Calculated properties

r²SCAN run on orthorhombic Cs2PtSSe (Imm2) finished: a-axis length = 3.767 Å, length of lattice vector b = 10.62 Å, c = 7.714 Å